First-principles data

formula & case & theory & remark & C_Q (e²qQ/h) of ¹¹⁵In [MHz] \\
\hline
amorphous In-Ga oxide (In:Ga = 3:1) & In atom (bonded to 6 O; 3.68 Å from the defect) at an O vacancy (charge 0; the missing O was bonded to 2 In and 1 Ga; nearest metals In at 1.6 Å, Ga at 1.6 Å, In at 2.3 Å, In at 3.2 Å and Ga at 3.5 Å) & HSE06 on r2SCAN geometries & such values missed their lab check, which had only other elements; a learned potential made the glass & -380 \\